DFT results

## α-cristobalite SiO2(101) with a single-silanol density of 4.9 nm⁻², band of the free O-H stretch of hydrogen-bonded OH2 bonded to Y (one mode per cell) at the reacting site before the step Y-O-H* + HfCl4 → Y-O-HfCl3* + HCl (earlier: YCp3 binds at O-H and loses Cp as CpH, then H2O replaces the grafted group's Cp with OH, releasing CpH (twice)), 1.6 nm² surface cell
GGA-PBEsol results
remark: not checked against measurements; one OH had gained or lost an atom beforehand, which the equation doesn't show; rough, from few k-points
I_IR per cell (in-plane, x + y): 7.1 km/mol

## bare C54-TiSi2(001), surface Ti atom (bonded to 8 Si, and to S of the adsorbate; level with the adsorbate-free surface's top heavy atom) beside intact adsorbed COS, coverage 0.64 per nm²
RPBE ΔSCF on r²SCAN+rVV10 geometries results
remark: its lab check passed, but had no case like this; the thin slab distorts; the surface is metastable, as it has a lower form; partly dissociated, with a bond stretched by over 18%
ΔBE(Ti 2p3/2) vs. the substrate peak: 0.46 eV